Os₃Sc₂Si (space group P6₃/mmc)
functional: r2SCAN meta-GGA
formation enthalpy: -0.5 eV per atom

B₈LiO₄Sc₇ (space group P3̄m1)
functional: r2SCAN meta-GGA
formation enthalpy: -1.8 eV per atom

AgZn2AlO4 (space group I-42m)
functional: r2SCAN meta-GGA
formation enthalpy: -1.8 eV per atom

olivine-type GeMg₂S₄
functional: r2SCAN+rVV10
formation enthalpy: -1.2 eV per atom

mitrofanovite Pt₃Te₄
functional: r2SCAN+rVV10
formation enthalpy: -0.4 eV per atom

SrNiO3 (space group R32)
functional: r2SCAN+U+rVV10
formation enthalpy: -1.8 eV per atom

Dy₂O₄Sr (space group Pnma)
functional: r2SCAN meta-GGA
formation enthalpy: -3.7 eV per atom

BiTe₄ (space group R3̄m)
functional: rev-vdW-DF2
formation enthalpy: 0.0 eV per atom

N₂NbTa (space group P6̄m2)
functional: r2SCAN meta-GGA
formation enthalpy: -1.3 eV per atom

NNa (space group Pnma)
functional: r2SCAN meta-GGA
formation enthalpy: -0.1 eV per atom

BaRb₂SnTe₄ (space group P2₁2₁2₁)
functional: r2SCAN+rVV10
formation enthalpy: -1.1 eV per atom

Ba₁₁FH₂₄KO₃OsRu₃ (space group Pm)
functional: r2SCAN meta-GGA
formation enthalpy: -1.0 eV per atom

PoSn₅Te₄ (space group I4mm)
functional: r2SCAN+rVV10
formation enthalpy: -0.3 eV per atom

CrGa₅Li₅Mn₄Te₁₅ (space group Cm)
functional: r2SCAN meta-GGA
formation enthalpy: -0.6 eV per atom

K2Sb4S7 (space group C2/c)
functional: r2SCAN+rVV10
formation enthalpy: -0.7 eV per atom

C₄Na (space group C2/m)
functional: r2SCAN+rVV10
formation enthalpy: 0.0 eV per atom